Simulation summary

## adsorbate-free Ir (111) facet, Ti atom (in I2Ti; bonded to 2 I, and to 4 Ir of the surface) of reacted TiI4 (split into I2Ti (on Ir) and 2 × I (on Ir)), 0.98 nm⁻² coverage
r²SCAN+rVV10 results
remark: other products may be lower
d(Ti–I): 2.71 Å
d_min(Ti_ads–Ir_surf): 2.34 Å
largest Ti(adsorbate)–Ir(surface) bond distance: 3.06 Å
height h above the top non-H atom of the adsorbate-free slab: 1.9 Å